We ran HSE06 on the cadmium–boron complex (Cd_Ga–B_Ga) in hexagonal gallium nitride (charge 0, spin 1/2, about C1 symmetry, nucleus: Ga with 4 N at 1.93 to 2.00 Å, 4.39 Å from the atom with the most spin) (remark: the isotropic part lacks core polarization) and found that its principal ⁶⁹Ga hyperfine value (smallest in size) is -0.99 MHz, its principal ⁶⁹Ga hyperfine value (middle in size) is -1.07 MHz and its principal ⁶⁹Ga hyperfine value (largest in size) is 19.9 MHz. We ran HSE06 on Au on Ga's site in β-Ga2O3 in C2/m (charge -1, spin 1/2, on the Ga site with 6 O at a mean 2.00 Å, about C1 symmetry, nucleus: Ga with 6 O at 1.94 to 2.10 Å, 3.16 Å from the atom with the most spin) (remark: the isotropic part lacks core polarization) and found that its principal ⁶⁹Ga hyperfine value (smallest in size) is -19.7 MHz, its principal ⁶⁹Ga hyperfine value (middle in size) is -20.1 MHz and its principal ⁶⁹Ga hyperfine value (largest in size) is -20.7 MHz.